formula & space group & system & method & remark & result \\
\hline
Ba₂ZnSi₂O₇ & C2/c & - & PBEsol & - & formation energy -2.82 eV per atom \\
(101)-oriented Rh₅Zn surface & P4/mmm & d_slab = 5.2 Å & PBEsol & - & density of states within about 0.2 eV of the Fermi level 1.646 states/eV per atom \\
(001)-oriented Ta₂Pd surface & Fmmm & d_slab = 12.8 Å & optB88-vdW & doubtful: it includes the strain energy of another functional's geometry & surface energy 3.44 J/m² \\
Ti₂Pd₂InGa & P6̄m2 & neutral gallium antisite on the indium site (Ga_In), 36-atom host supercell & PBEsol & - & density of states within about 0.4 eV of the Fermi level 0.719 states/eV per atom \\
TiV₃In₂C₂ & P3m1 & tantalum on the titanium site (Ta_Ti), on 1 of 4 sublattice sites & r2SCAN & doubtful: it includes the strain energy of another functional's geometry & substitution energy 0.64 eV \\
AuAlS2 & P42/m & - & PBEsol+D3(BJ) & doubtful: it includes the strain energy of another functional's geometry & formation energy -0.60 eV per atom \\
Nb₅Ir₄Zn & P4/mmm & vanadium on the niobium site (site 2 of 3), on 1 of 20 sublattice sites & BEEF-vdW & doubtful: it includes the strain energy of another functional's geometry & substitution energy 0.28 eV \\
(111)-oriented Ti₆Sn₂O surface & Fm3̄m & d_slab = 4.8 Å & PBEsol & - & work function 4.40 eV \\